Simulation summary

amorphous InGaZnO4, O atom (bonded to 2 Ga and 1 Zn; 3.05 Å from the defect) at an O vacancy (charge 0; the missing O was bonded to 2 In and 2 Zn; nearest metals In at 1.7 Å, Zn at 1.8 Å, In at 2.4 Å, Ga at 3.0 Å and Zn at 3.5 Å) | HSE06 on r2SCAN geometries (remark: such values missed their lab check; a learned potential made the glass; includes a lasting rearrangement of the glass) | ¹⁷O QCC (C_Q): 4.53 MHz